Computed values

tetragonal Al2 Mo1 Ta3 W2 (I4mm) by hybrid DFT (HSE06) -> bulk elastic modulus 219 GPa
Sr2BeP2 (Cmc21), neutral P-on-Be antisite, 30-atom cell, from the pure elements by DFT-PBEsol -> defect formation enthalpy ΔHf 0.79 eV
rhombohedral Cd1 Pb3 Te4 (R-3m), (11-20)-oriented surface, 4.5 Å film by DFT-PBEsol -> surface energy σ 0.22 J m⁻²
ilmenite NiTiO₃, Ge dopant on a Ni site, 1 in 8 by BEEF-vdW (remark: not the ground state; doubtful: it includes the strain energy of another functional's geometry) -> substitution energy -0.19 eV
C54 TiSi₂ (Fddd), vanadium dopant on a Si site, 1 in 24 by DFT (r2SCAN) -> substitution energy 1.18 eV
Sr2CdPAs (Cmc21) by DFT (r2SCAN) -> cell volume per atom 28.1 A^3/atom
trigonal F6 In1 Mn1 V1 (P312) by hybrid DFT (HSE06) -> maximum spin magnetic moment on a single atom 4.642 μB
tetragonal Pt1 Ta2 (I4/mmm) by EAM (force field) (remark: doubtful: it relaxed to a cell whose proportions differ from the given one's by over 8%) -> cell volume per atom 16.8 A^3/atom
rhombohedral C7 Si5 Ti2 (R3m), N dopant on a C site (site 6 of 7), 14.3% N by PBE0 (remark: doubtful: the moment doesn't fit the electron count, so bands are partly filled on this k-mesh) -> calculated maximum gap around the Fermi energy 0.463 eV, calculated HOMO-LUMO gap 0.000 eV, net spin magnetisation per cell 0.625 μB, maximum spin magnetic moment on a single atom 0.558 μB
MgZn5Te6 (P3m1) by sX-LDA -> calculated maximum gap around the Fermi energy 2.024 eV, calculated HOMO-LUMO gap 2.024 eV
alpha-SnO (P4/nmm), 2D sheet, 2 layers by r2SCAN+D3(BJ) -> energy of cleavage 0.49 J m⁻²
Zr4GaSnN2 (P-6m2), neutral Sn vacancy, 32-atom cell, from the pure elements by optB88-vdW (remark: doubtful: it includes the strain energy of another functional's geometry) -> defect formation enthalpy ΔHf 1.70 eV
rhombohedral Al3 Mg2 Rh1 (R-3m), Ir dopant on a Rh site, 25% Ir by r2SCAN+rVV10 -> mean density of states in a window of roughly ±0.4 eV centred on EF 0.339 states/eV per atom
MgAg5Zn2 (I4/mcm), neutral Zn-on-Mg antisite, 32-atom cell by DFT (r2SCAN) -> average nearest-neighbor outward relaxation at the defect site -0.053 Å, largest displacement magnitude among host-lattice atoms 0.071 Å
hexagonal Al2 Rh1 Zr6 (P-62m), Si dopant on an Al site, 1 in 6 by hybrid DFT (HSE06) -> substitution energy -0.96 eV
Heusler DyPd₂Sn, (110)-oriented surface, 9.5 Å film by DFT-PBEsol -> surface energy σ 0.92 J m⁻²
monoclinic Fe2 Ni5 (C2/c), (100)-oriented surface, 10.9 Å film by DFT (r2SCAN) -> net spin moment 1.40 μB per atom
tetragonal Nb2 Rh1 (I4/mcm), (100)-oriented surface, 12.4 Å film by r2SCAN+SOC -> calculated electronic band gap 0.00 eV
rhombohedral C2 N1 Ta4 (R-3m), (11-20)-oriented surface, 4.7 Å film by DFT (LDA) (remark: doubtful: it includes the strain energy of another functional's geometry) -> surface energy σ 3.60 J m⁻²
ZnSnSb2 (I-42d), Cd substituting for Sn, 1 in 8 by hybrid DFT (HSE06) (remark: doubtful: it includes the strain energy of another functional's geometry) -> substitution energy 0.89 eV
tetragonal Al1 La1 Pt1 Si2 (I4mm), (100)-oriented surface, 8.7 Å film by HISS (remark: doubtful: it includes the strain energy of another functional's geometry) -> surface energy σ 1.14 J m⁻²
CoAu2Cu3Sn6 (P3m1), neutral Au vacancy (next to 1 Co, 1 Cu and 6 Sn), 36-atom cell, from the pure elements by DFT (r2SCAN) -> defect formation enthalpy ΔHf 1.20 eV
tetragonal Mg1 Ti1 Zn6 (P4/mmm), Cd dopant on a Mg site, 1 in 4 by MACE-MPA-0 (machine-learned potential) -> substitution energy 0.53 eV
MnPtCu2 (I4/mmm) by DFT-PBEsol -> mean density of states in a window of roughly ±0.2 eV centred on EF 0.414 states/eV per atom, mean magnitude of the group velocity on the Fermi surface 5.787 10⁵ m/s, DOS spin polarization near EF -13.12 %, shear modulus (VRH average) 69.57 GPa, polycrystalline Young's modulus (Hill) 185.1 GPa, single-crystal elastic constant C11 239.0 GPa